Simulation summary

NiCu4La (Cmmm, orthorhombic) | PET-OMat-S (machine-learned potential) | compression modulus 104 GPa
NbTaLi2O6 (R-3, rhombohedral) | MACE-MPA-0+D3(BJ) (machine-learned potential) | compression modulus 147 GPa
CoNiF4 (Cmmm) | CHGNet 0.3.0 (machine-learned potential) | compression modulus 68 GPa
Y2STe2 (Amm2) | PET-OMat-S (machine-learned potential) | compression modulus 47 GPa
Sb2SSeI2 (P21/m, monoclinic) | PET-OMat-S+D3(BJ) (machine-learned potential) | compression modulus 21 GPa
CuAu-ordered Al0.5Ga0.5As (P-4m2, tetragonal) | DFT-PBEsol | compression modulus 71 GPa
FeW3 (Fm-3m) | MACE-MPA-0 (machine-learned potential) | compression modulus 275 GPa
ordered Hf0.75Ti0.25S2 (P2/m, monoclinic) | SevenNet-0+D3(BJ) (machine-learned potential) | compression modulus 45 GPa
Ge3C (P-6m2, hexagonal) | PET-OMat-S (machine-learned potential) | compression modulus 61 GPa
L12 Ni3Pd (Pm-3m) | MACE-MPA-0 (machine-learned potential) | compression modulus 193 GPa
HgCd2SeTe2 (Imm2, orthorhombic) | PET-MAD-S 1.6+D3(BJ) (machine-learned potential) | compression modulus 43 GPa
ordered GeTe0.25S0.75 (R3m, rhombohedral) | MACE-MPA-0 (machine-learned potential) | compression modulus 16 GPa
Si3Sn2C (P321, trigonal) | DFT-PBEsol | compression modulus 92 GPa
ordered Si0.75Ge0.25 (P-4m2, tetragonal) | PET-MAD-S 1.6 (machine-learned potential) | compression modulus 83 GPa
ferroelectric LiTaO3 (R3c) | PET-MAD-S 1.6 (machine-learned potential) | compression modulus 127 GPa; vs measured: bulk modulus 126.36 GPa (trigonal, 298 K, Hill average of measured adiabatic single-crystal elastic constants)
Ga4PAs2Sb (R3m, rhombohedral) | PET-MAD-S 1.6 (machine-learned potential) | compression modulus 62 GPa